Formula, Space group, System, Theory, Remark, E_f [eV]
niobium telluride (Nb5Te), Cmmm, "point defect V_{Nb}[0] (site 3 of 3), 24-atom supercell, Nb-rich conditions", r2SCAN, -, 2.9
CaCo3V4O12, Im-3, "neutral Co-on-V antisite, 40-atom cell, from the pure elements", AM05, doubtful: it includes the strain energy of another functional's geometry, 4.0
MoMn2Al intermetallic, Fm-3m, "point defect Mo_{Mn}[0], 32 atoms per supercell, pure elements as reference", r2SCAN, doubtful, 0.3
W3MoSSe7, Cm, "point defect V_{W}[0] (next to 6 Se), 24 atoms per supercell, pure elements as reference", PET-OMat-S+D3(BJ) (machine-learned potential), -, 4.4
Sn2Si5, C2/m, "neutral Si vacancy (site 2 of 5), 42-atom cell, Sn-rich", r2SCAN, doubtful, 1.9
Zn7S3Te4, Imm2, "point defect V_{S}[0] (site 1 of 2), 28 atoms per supercell, pure elements as reference", HSE06, -, 3.7
tantalum molybdenum chromium nitride (TaMo2CrN2), P4mm, "point defect Ta_{Cr}[0], 24 atoms per supercell, pure elements as reference", PBEsol, -, -1.8
tungsten molybdenum aluminum nitride (W2MoAl3N6), P3m1, "point defect V_{N}[0] (site 2 of 6), 48 atoms per supercell, pure elements as reference", PET-OMat-S (machine-learned potential), -, 2.1
Sr2Au3Bi intermetallic, Fmmm, "point defect V_{Au}[0] (site 2 of 2), 36 atoms per supercell, pure elements as reference", BEEF-vdW, doubtful: it includes the strain energy of another functional's geometry, 0.8
aluminum zirconium tantalum oxide (AlZrTaO6), P4_2nm, "point defect O_{i}[0], 36 atoms per supercell, pure elements as reference", LDA, doubtful: it includes the strain energy of another functional's geometry, 0.6
Pd2Cu3, C2/m, "neutral Cu vacancy (site 2 of 2), 30-atom cell, Cu-rich", PBEsol, -, 1.4
MgHgZn3Te5, Cm, "neutral Mg-on-Zn antisite (site 3 of 3), 30-atom cell, from the pure elements", r2SCAN, -, -1.0
magnesium gallium oxide (Mg6GaO8), Fm-3m, "point defect Mg_{i}[0], 30 atoms per supercell, pure elements as reference", TPSS, doubtful: it includes the strain energy of another functional's geometry, -8.1
palladium zinc selenide (Pd8Zn2Se), P4/mmm, "point defect Pd_{Se}[0], 44 atoms per supercell, pure elements as reference", r2SCAN, -, 2.4
Zr6GeSb2, P31m, "point defect V_{Sb}[0], 27 atoms per supercell, pure elements as reference", OFR2, doubtful: it includes the strain energy of another functional's geometry, 4.4
Pd4Bi3 intermetallic, I4/mmm, "point defect C_{i}[0], 35-atom supercell, Pd-rich conditions", r2SCAN, doubtful, 4.0
Y2ZrPd9 intermetallic, P4/mmm, "point defect Y_{i}[0], 24 atoms per supercell, pure elements as reference", r2SCAN+SOC, doubtful: it includes the strain energy of another functional's geometry, 7.5
calcium copper nitride (Ca2CuN2), I4/mmm, "point defect Cu_{Ca}[0], 25 atoms per supercell, pure elements as reference", r2SCAN, -, 4.1
Y3Rh2 intermetallic, R-3, "point defect N_{i}[0], 30 atoms per supercell, pure elements as reference", HSE06, doubtful: it includes the strain energy of another functional's geometry, -2.8
LaThPt4Si4, C2/m, "neutral Pt-on-Si antisite (site 2 of 2), 30-atom cell, from the pure elements", r2SCAN, -, -0.1
gold gallium antimonide (Au2Ga2Sb), P6_3/mmc, "point defect V_{Sb}[0], 30 atoms per supercell, pure elements as reference", r2SCAN, -, 0.5
InGaB2N4, I-42m, "neutral Ga-on-In antisite, 72-atom cell, from the pure elements", SevenNet-l3i5+D3(BJ) (machine-learned potential), -, -2.4
Hf2NbS3Te3, P3m1, "point defect V_{Hf}[0] (next to 6 S), 36 atoms per supercell, pure elements as reference", MACE-MPA-0 (machine-learned potential), doubtful: it includes the strain energy of another functional's geometry, 7.4
Pt9Sn2Bi intermetallic, P4/mmm, "point defect V_{Pt}[0] (site 1 of 4), 24 atoms per supercell, pure elements as reference", r2SCAN, -, 0.2
Mn8Si, I4/mmm, "neutral Mn vacancy (next to 11 Mn and 1 Si), 27-atom cell, Mn-rich", PBEsol, doubtful, 2.4
Al7P4As3, Cm, "neutral Al vacancy (site 4 of 7), 42-atom cell, from the pure elements", optB86b-vdW, doubtful: it includes the strain energy of another functional's geometry, 5.2
Zr5CN4, Immm, "point defect B_{i}[0], 30 atoms per supercell, pure elements as reference", MS-PBEl, doubtful: it includes the strain energy of another functional's geometry, 4.1
yttrium germanide (YGe), C2/c, "point defect Ge_{Y}[0], 32-atom supercell, Ge-rich conditions", PBEsol, -, 1.0
BaN3Cl, P21/m, "neutral Ar interstitial, 30-atom cell, from the pure elements", HSE06, -, 2.1
Sn3Si3N8, C2, "point defect V_{Sn}[0] (site 2 of 2), 28 atoms per supercell, pure elements as reference", SevenNet-l3i5+D3(BJ) (machine-learned potential), -, 7.5
lanthanum iridium rhodium germanide (La2Ir3RhGe4), P-4m2, "point defect H_{i}[0], 30 atoms per supercell, pure elements as reference", PET-OMat-S (machine-learned potential), -, 0.3
MgY2Ni, P4/mmm, "neutral Mg-on-Ni antisite, 32-atom cell, from the pure elements", HSE06, doubtful: it includes the strain energy of another functional's geometry, 0.9